First-principles data

Crystal & System & Functional & Distance from the As atom to its nearest neighbour, O (charge +7) [Å] & Displacement of the As atom from the lattice site (charge +7) [Å] \\
\hline
B-niobia & As incorporated on the O sublattice (As_{O}), occupying 8f with 2 Nb neighbours at an average 1.94 Å & r2SCAN meta-GGA & 1.78 & 2.06 \\